Simulation summary

Crystal, Space group, System, Method, Calculated band gap E_g [eV]
Cu₂La₂O₅, Pbam, biaxially strained by +2.4% in the (001) plane, HSE12s+SOC, 0.00
InCuSi₂O₆, R3, biaxially strained by -0.5% in the (0001) plane, M06-SX, 2.96